Computed values

r2SCAN gives CaO2 in P21/c a crystallographic density Dx of 3.20 g/cc and a cohesive energy Ec of 4.75 eV atom⁻¹. As measured, CaO2 (I4/mmm) has a density of 3.23 g/cm³.

r2SCAN predicts that VRe3Ru2 in P-62m has a formation energy of -0.01 eV atom⁻¹.

PBE gives hexagonal WC a B0 of 386 GPa. Experimentally, it has a bulk modulus of 439 GPa (hexagonal).

PBE gives Co5Pt13Sn2 in P4/mmm a net magnetic moment μ of 0.00 μB/atom.

r2SCAN+U gives NiGaF6 in R-3 a mean atomic volume of 11.4 Å3/atom.

HSE06 gives La2OSe2 in P-3m1 a theoretical band gap of 2.59 eV.

r2SCAN+rVV10 gives MgMnP2S6 in C2 a formation energy of -0.79 eV atom⁻¹.

r2SCAN gives CaPtZn in F-43m a formation energy of -0.61 eV atom⁻¹.

r2SCAN+U predicts that NiMnFe2O6 in R3 has a largest local moment of 3.90 Bohr magnetons, a spontaneous magnetization of 0.12 T and an energy of the lowest non-ferromagnetic order relative to the ferromagnetic state of -127.5 meV per magnetic atom.

PBEsol predicts that NaCu2P in C2/m has a net magnetic moment μ of 0.00 μB/atom.

r2SCAN predicts that Li2Mn4CdP4 in Pm has a largest local moment of 3.81 Bohr magnetons and a spontaneous magnetization of 0.00 T.

r2SCAN+D4 gives IrTe2I in P21/c a net magnetic moment μ of 0.00 μB/atom.

r2SCAN+rVV10 gives Cs2NiO3 in Cmme a crystallographic density Dx of 4.78 g/cc and a cohesive energy Ec of 3.76 eV atom⁻¹.

HSE06 predicts that LiLaP2 in P21/m has a theoretical lowest direct bandgap of 1.02 eV.

PBE predicts that Sc2B3C5 in Pmc21 has a net magnetic moment μ of 0.00 μB/atom.

r2SCAN+rVV10 gives PtBiSb in Pca21 a B0 of 108 GPa.